DFT results

crystal, symmetry, case, method, electron affinity [eV], experiment
trigonal Mg₃STe₂ (11-20), P-3m1, 4.0 Å film, HSE06 hybrid DFT, 3.15, -
zinc-blende GaN, F-43m, "(110) surface, 9.5 Å film", DFT (PBEsol), 4.25, "GaN (wurtzite, P63mc): electron affinity 4.1 eV (298 K)"